First-principles data

TaCl5 on GaN(0001) where each top Ga atom carries either OH (three in four) or H2O (one in four), coverage 0.95 per nm², intact / r²SCAN+rVV10 (remark: the slab has an unscreened polarization field; the surface is metastable, as it has a lower form; a bond of the surface opens) / shortest bond from adsorbate Ta to surface O 1.90 Å / shortest hydrogen bond (O-H···Cl, from the surface's H to the acceptor) 1.95 Å / largest change in Ta-Cl bond length on adsorption 0.180 Å